DFT results

According to r2SCAN, Mg6Rh5Zn intermetallic (space group Immm) has an elastic constant C44 of 79.8 GPa, an elastic constant C55 of 40.6 GPa and an elastic constant C66 of 76.6 GPa. According to r2SCAN, Al2GeO4 (space group Ama2) has an elastic constant C44 of 19.5 GPa, an elastic constant C55 of 57.2 GPa and an elastic constant C66 of 25.2 GPa. At the r2SCAN+rVV10 level, ClH2O2Yb (space group P21/m) shows an elastic constant C44 of 31.6 GPa, an elastic constant C55 of 19.4 GPa, an elastic constant C66 of 55.2 GPa, an elastic constant C15 of -16.5 GPa, an elastic constant C25 of 9.5 GPa and an elastic constant C35 of -4.6 GPa. According to r2SCAN, silver scandium gallium sulfide (Ag2ScGaS4) (space group I-4) has an elastic constant C11 of 74.4 GPa, an elastic constant C12 of 56.8 GPa, an elastic constant C13 of 58.1 GPa, an elastic constant C33 of 78.8 GPa, an elastic constant C44 of 16.5 GPa and an elastic constant C66 of 21.8 GPa. According to r2SCAN+rVV10, copper zinc gallium telluride (Cu2ZnGaTe4) (space group I-42m) has an elastic constant C11 of 74.2 GPa, an elastic constant C12 of 48.9 GPa, an elastic constant C13 of 49.7 GPa, an elastic constant C33 of 75.1 GPa, an elastic constant C44 of 29.2 GPa and an elastic constant C66 of 22.4 GPa. At the r2SCAN level, Ru3AuAl4 intermetallic (space group Pmmm) shows an elastic constant C44 of 131 GPa, an elastic constant C55 of 114 GPa and an elastic constant C66 of 123 GPa. According to r2SCAN+rVV10, copper indium zirconium telluride (CuInZrTe3) (space group P21/m) has an elastic constant C46 of -4.4 GPa. According to r2SCAN+rVV10, C7H10N2O2 (space group P-1) has an elastic constant C24 of 3.4 GPa, an elastic constant C25 of 2.7 GPa, an elastic constant C26 of 1.4 GPa, an elastic constant C34 of 9.2 GPa, an elastic constant C35 of 4.4 GPa and an elastic constant C36 of 3.7 GPa. According to r2SCAN, magnesium niobium nickel antimonide (Mg2NbNi3Sb3) (space group Cc) has an elastic constant C44 of 71.0 GPa, an elastic constant C55 of 71.3 GPa, an elastic constant C66 of 71.4 GPa, an elastic constant C15 of -1.1 GPa, an elastic constant C25 of 0.9 GPa and an elastic constant C35 of -0.5 GPa. According to r2SCAN+U, barium titanium niobium oxide (Ba4TiNb3O12) (space group Im-3m) has an elastic constant C11 of 334 GPa, an elastic constant C12 of 106 GPa and an elastic constant C44 of 97.5 GPa. According to r2SCAN, BaO6PV (space group P21/c) has an elastic constant C11 of 77.4 GPa, an elastic constant C12 of 49.1 GPa, an elastic constant C13 of 58.0 GPa, an elastic constant C22 of 160 GPa, an elastic constant C23 of 54.8 GPa and an elastic constant C33 of 134 GPa. At the r2SCAN level, barium gallium germanide (Ba2GaGe) (space group P21/m) shows an elastic constant C11 of 44.0 GPa, an elastic constant C12 of 13.0 GPa, an elastic constant C13 of 19.7 GPa, an elastic constant C22 of 64.0 GPa, an elastic constant C23 of 15.8 GPa and an elastic constant C33 of 59.2 GPa.